Simulation summary

Within DFT-r2SCAN, tetragonal MgRuSi in I4mm is found to have a Ru 4d orbital occupancy per atom of 7.8, an occupied Ru 4d band centre relative to E_F of -3.07 eV, a Si 3p orbital occupancy per atom of 3.0 and an occupied Si 3p band centre relative to E_F of -4.23 eV.
Within DFT-r2SCAN, cubic K2NiFe(CN)6 is found to have a K 3p orbital occupancy per atom of 6.0, a potassium 3p band centre (filled states only, valence band top at zero) of -13.85 eV, a Ni 3d orbital occupancy per atom of 8.2, a nickel 3d band centre (filled states only, valence band top at zero) of -1.82 eV, a Fe 3d orbital occupancy per atom of 6.8 and an iron 3d band centre (filled states only, valence band top at zero) of -1.50 eV.
Within DFT-r2SCAN, Au7In2SnSb2 in C2/m is found to have an Au 5d orbital occupancy per atom of 9.7, an occupied Au 5d band centre relative to E_F of -4.75 eV, an In 5s orbital occupancy per atom of 1.5, an occupied In 5s band centre relative to E_F of -5.45 eV, an In 5p orbital occupancy per atom of 1.9 and an occupied In 5p band centre relative to E_F of -3.38 eV.
Within r2SCAN+U, monoclinic Ni2P5O15 in P2/c is found to have a Ni 3d orbital occupancy per atom of 8.0, an occupied Ni 3d band centre relative to E_F of -2.75 eV, a P 3p orbital occupancy per atom of 1.1, an occupied P 3p band centre relative to E_F of -6.06 eV, an O 2p orbital occupancy per atom of 5.0 and an occupied O 2p band centre relative to E_F of -3.28 eV.